LDA predicts that monoclinic double perovskite CrSr₂SbO₆ (No. 12) (moments aligned in the same direction) has a computed Eg of 0.24 eV.
sX-LDA predicts that C₂H₁₂F₆N₆Ti (No. 12) (P = 2 GPa) has a computed Eg of 3.72 eV.
B3PW91 gives C₄Cl₄S₃ (No. 2) (P = 1 GPa) a computed Eg of 3.41 eV.
DD-r2SCANH gives C₂₆H₁₂S₈ (No. 2) (P = 1 GPa) a computed Eg of 2.47 eV.
HSE06 gives SnTaZrSe₆ (No. 8) (using the ZrTaSnS₆ cell parameters) a computed Eg of 0.00 eV.
HSE06 gives Fe₂TaP₂ (No. 164) a computed Eg of 0.00 eV.
TPSSh gives AlCuSc₂O₅ (No. 156) (using the Sc₂CuGaO₅ cell parameters) a computed Eg of 0.82 eV.
N12 predicts that In₇P₂As₄Sb (No. 160) has a computed Eg of 0.00 eV.
HSE06 gives ordered GaP₀.₈₇₅As₀.₁₂₅ (No. 42) a computed Eg of 2.19 eV.
When CuAlSe2 (phase not stated) is measured, the band gap is 2.65 eV (110 K, direct, A transition, phase-shift-difference spectroscopy). PBEsol predicts that CuAlSe₂ (copper aluminum diselenide) (No. 43) has a computed Eg of 0.95 eV.
PBEsol predicts that Ba4Sr3MgSn4 (Pm) (remark: doubtful: the gap is so narrow that the bands may be crossed or inverted) has a computed Eg of 0.05 eV.
DD-r2SCANH gives C₁₀H₆Cl₂N₂S₂ (No. 2) (P = 4 GPa) a computed Eg of 3.96 eV.